Simulation summary

At the PBEsol+SOC level, the Pd_Ca defect in quicklime (CaO) (on 1 of 16 sublattice sites) shows a net spin moment of the cell of 1.989 μB, a largest spin moment on one atom of 1.157 μB and a largest orbital moment on one atom, in size of 0.202 μB. At the DFT (r2SCAN) level, HfNiAl (P-62m, hexagonal) shows a density of states within about 0.4 eV of the Fermi level of 0.418 states/eV per atom. At the DFT-PBEsol level, the neutral Vac_V defect in V2MoRu (P4/mmm, tetragonal) (32 atoms/cell) shows a density of states within about 0.4 eV of the Fermi level of 0.689 states/eV per atom. According to MS-B86bl, the Mg_Co defect in Heusler NbCo2Al (Fm-3m, cubic) (doped with 12.5% magnesium) has a density of states within about 0.4 eV of the Fermi level of 0.234 states/eV per atom, a spin polarisation near the Fermi level of 66.21 %, a net spin moment of the cell of 6.974 μB and a largest spin moment on one atom of 1.303 μB. At the hybrid DFT (HSE06) level, the Hf_Nb defect (8-fold site) in TaNb6Ru7 (P-1, triclinic) (on 1 of 12 sublattice sites) shows a density of states within about 0.4 eV of the Fermi level of 0.263 states/eV per atom. At the optB88-vdW+U level, Ba2UMnS5O (I4mm, tetragonal) shows a largest spin moment on one atom of 4.359 μB. According to DFT (r2SCAN), the (100) surface of LaFeSi2 (Cmcm) (4.1 Å film) has a mean distance to the nearest neighbour of 2.291 Å, a distance between the film's outermost nuclei of 2.326 Å and a shortest distance between two atoms of 2.246 Å. According to DFT (r2SCAN), the Bi_Mo defect in A15 Mo3Ir (on 1 of 24 sublattice sites) has a density of states within about 0.4 eV of the Fermi level of 0.986 states/eV per atom. At the DFT-PBEsol level, LaMoO4 (010) (C2/c, monoclinic) (17.2 Å thick layer) shows a surface energy of 0.87 J/m2. According to DFT (r2SCAN), BaSr3Ni2H8 (Amm2, orthorhombic) (remark: doubtful: the gap is so narrow that the bands may be inverted) has a hole mass (harmonic mean over directions) of 0.542 m_e. At the hybrid DFT (HSE06) level, the neutral C_i defect in Ba2SrIn (P4mm, tetragonal) (32-atom host supercell, chemical potentials taken from the elemental phases) (remark: doubtful: it includes the strain energy of another functional's geometry) shows a defect formation energy of 1.15 eV. At the DFT (r2SCAN) level, SrCu4Sn2 (101) (I4/mcm, tetragonal) (14.0 Å thick layer) shows a density of states within about 0.2 eV of the Fermi level of 0.342 states/eV per atom.